Computed values

HSE06+D3 run on ClNZr (R-3m, rhombohedral) finished: magnetization M = 0.00 Bohr magnetons per atom
r2SCAN run on Li3N4NaO12 (R32, rhombohedral) finished: magnetization M = 0.00 Bohr magnetons per atom